At the SOGGA level, WS2O in P4/mmm (remark: doubtful: the cell and its end members may not have kept one structure) shows an enthalpy of mixing ΔH_mix from the Pm-3m end members WO3 and WS3 of 7.661 meV atom⁻¹.